Calculated properties

According to DFT (r2SCAN), Ag5AuZn2 in Pbam has a N(EF) of 0.24 per eV per atom.
According to DFT (r2SCAN), Na3Ba(O2)4 in I4/mmm has a magnetic moment of 0.25 μB per atom.
According to DFT (r2SCAN), Pd6Ag2BP in R-3 has a nearest-neighbour Pd–B distance of 2.08 angstrom, a nearest-neighbour Pd–P distance of 2.38 angstrom and a nearest-neighbour Ag–P distance of 2.69 angstrom.
At the DFT (r2SCAN) level, CaY5Ag6 in Cmmm shows a spectral width of the indefinite-permittivity range of 0.00 eV and an average interband ε₂ between 800 and 2500 nm of 27.
According to r²SCAN shifted to the HSE06 gap, Na2Er2HfS6 in C2/m has a n(589 nm, E ⊥ ab) of 2.27, a na(589 nm) of 2.49 and a nb(589 nm) of 2.51.
At the r²SCAN+rVV10 level, RbNaTl2Br8 in I-4 shows a number of electrons in occupied 4p states per Rb atom of 6.0, an occupied Rb 4p band center relative to the valence band maximum of -8.78 eV, a number of electrons in occupied 6s states per Tl atom of 1.1, an occupied Tl 6s band center relative to the valence band maximum of -5.69 eV, a number of electrons in occupied 6p states per Tl atom of 1.4 and a number of electrons in occupied 4p states per Br atom of 5.4.
According to r²SCAN+rVV10, TaTeCl9 in P-1 has a ratio of bulk modulus to shear modulus of 1.82, a speed of sound (longitudinal) of 2.56 km s⁻¹, a shear sound velocity of 1.44 km s⁻¹, an average speed of sound of 1.60 km s⁻¹, a Debye temperature of 159 K and a minimum phonon thermal conductivity of 0.33 W/m-K.
At the DFT (r2SCAN) level, Ti4GeC2 in Cmcm shows a number of electrons in occupied 3d states per Ti atom of 2.8, a centre of gravity of the occupied Ti 3d states with respect to the Fermi energy of -2.31 eV, a number of electrons in occupied 4s states per Ge atom of 1.4, a centre of gravity of the occupied Ge 4s states with respect to the Fermi energy of -9.18 eV, a number of electrons in occupied 4p states per Ge atom of 3.2 and a centre of gravity of the occupied Ge 4p states with respect to the Fermi energy of -3.04 eV.
According to DFT (r2SCAN), CsCl-type caesium auride has a theoretical direct band gap with SOC of 1.48 eV.
At the DFT (r2SCAN) level, Sr2CuAl7 in P-4m2 shows an avg. Bader vol. (Sr) of 19.3 Å3, an avg. Bader vol. (Cu) of 22.3 Å3 and an avg. Bader vol. (Al) of 21.8 Å3.
According to DFT (r2SCAN), HfAuGa in F-43m has an electron DOS effective mass of 1.2 m₀, an electron effective density of states (Nc) at 300 K of 3.3e+19 cm⁻³, an energy offset of the second conduction band from the first of 1.26 eV, an effective mass of holes of 0.91 m₀, a density-of-states mass md* for holes of 4.5 m₀ and a Nv at 300 K of 2.4e+20 cm⁻³.
According to DFT (r2SCAN), Mn2Co2IrPtGa2 in P-4m2 has a wavelength at the reflectance minimum of 720 nm and a R at the reflectance dip of 41 %.